Computed values

| Formula | Case | Theory | Remark | Reaction energy for filling the oxygen vacancy with ½N₂ (charge state 0 → -1, Fermi level at the CBM, negative if favorable) [eV] | Reaction energy for filling the oxygen vacancy with ½N₂ (charge state +2 → -1, Fermi level at the CBM, negative if favorable) [eV] |
|---|---|---|---|---|---|
| N on O's site in amorphous InGaZnO4 of low density (4.75 g/cm³) | at an O site originally bonded to Ga at 1.80 Å, Zn at 1.91 Å, Zn at 2.10 Å | HISS | a learned potential made the glass; not checked against measurements, and a related check on crystals missed; one site in one model | 0.28 | -2.44 |